Calculated properties

When AuInO4Zn (R3m) (on the lattice of ZnAuGaO4) is calculated with PBE+D3, the N(E) within ~0.2 eV of E_F is 0.228 states/eV per atom. We ran LDA on Ba2CoMoO6 (Fm-3m) and found that its calculated E_g is 0.00 eV.